Calculations on P_Se (site 4 of 4) in monoclinic ordered Sn₀.₂₅Ge₀.₇₅Se₂ [C2] (1 of 24 replaced) with hybrid DFT (HSE06) yield a ΔE_sub of 1.69 eV.

Calculations on monoclinic Ca₂Pd₂Bi [C2/c] with DFT (r2SCAN) yield a min. internuclear distance of 2.688 Å.

Calculations on orthorhombic ZrIrAl₂ [Cmcm] with SevenNet-l3i5 (machine-learned potential) yield a B_0 of 140 GPa.

Calculations on Sr substituting for Ba in BaLa2O4 [Fd-3m] (1 in 4) with SevenNet-0 (machine-learned potential) yield a ΔE_sub of -0.11 eV.

Calculations on a neutral W vacancy (site 1 of 2) in hP16-WB3 [P63/mmc] (48-atom cell, B-rich) with DFT-PBEsol yield a defect formation enthalpy ΔH_f of 4.64 eV.

Calculations on CdHg5S3Se3 [Cm] with Stillinger-Weber (force field) yield a mean atomic volume of 26.5 Å³ per atom.

Calculations on orthorhombic BeZnS₂ [Pna2₁] with HISS yield a theoretical widest gap in the density of states around E_F of 5.153 eV and a theoretical HOMO-LUMO energy gap ΔE_HL of 5.153 eV.

With hybrid DFT (HSE06), we obtain for trigonal MgLaCuP₂ [P3m1] a theoretical direct band gap of 1.897 eV.